Computed values

r2SCAN+rVV10 predicts that a free-standing (001) film of 6 cation layers cut from polar orthorhombic (Pca21) HfO2 (polar axis c, with 1 H2O taken up on each face and 1 × (H⁺ taken off on the positive face and H⁺ added on the negative face) per 26 Å² cell) (remark: not checked against measurements; rough, as the bare film leaves this phase) has a H2O adsorption energy per cell relative to the bare film (negative = favorable) of -3.199 eV.
PBEsol on r2SCAN+rVV10 geometries gives a free-standing ZrO2 slab (parent phase: polar orthorhombic Pca21, orientation: (011), cation layers: 8) (polar axis c, in-plane lattice relaxed, with areas as cut, with 1 × (OH⁻ added on the positive face and H⁺ added on the negative face) per 38 Å² cell) (remark: not checked against measurements; rough, as the bare film leaves this phase) a ΔE_rxn per pair of charges added to the faces (clean-slab reference, H2O consumed, exothermic if negative) of 0.590 eV.
r2SCAN+rVV10 predicts that a free-standing Hf0.5Zr0.5O2 slab (parent phase: polar orthorhombic Pca21, orientation: (011), cation layers: 8) (c as the polar axis, Hf layers alternating with Zr layers, each surface carrying 1 adsorbed NH3 per 37 Å²) (remark: not checked against measurements; includes the effect of the field from its faces' net charge; it may have no barrier to the lower form; rough, as the bare film leaves this phase; only metastable) has an energy of adsorption on the initially bare film, per NH3 (negative when energetically favoured) of -0.587 eV.